amorphous SiO$_{2}$ surface with 4.1 OH nm⁻², etch step (*O)2SiF2 + H2O(g) → (*O)SiF2(OH) + *OH (H2O breaking the Si-O back bond), at a site where one Si atom starts bonded to F at 1.58, F at 1.58, O at 1.59, O at 1.61 Å, 1.45 nm² cell by r2SCAN+rVV10 (remark: one patch of a glass that a learned potential made; one site of one small amorphous model; the reference surface relaxed to a lower form; the surface is metastable, as it has a lower form) -> Si-O separation at the saddle point (bond formed in the reaction) 1.72 Å, O-H separation at the saddle point (bond formed in the reaction) 1.22 Å, O-H separation at the saddle point (bond broken in the reaction) 1.19 Å, Si-O separation at the saddle point (bond broken in the reaction) 1.93 Å, lower bound on the imaginary frequency of the first-order saddle point 983 cm⁻¹